Computed values

Al₂Ga₄P₃Sb₃ (P-4m2) by PBE => D_calc 4.350 g/cc, ⟨dNN⟩ 2.493 angstrom, lattice parameter a 4.140 angstrom, c 17.62 angstrom, mean Sb-site bond distance (CN = 4) 2.633 angstrom
ordered AlSb₀.₇₅As₀.₂₅ (P-43m) by PBEsol => electron effective mass m* 0.17 m₀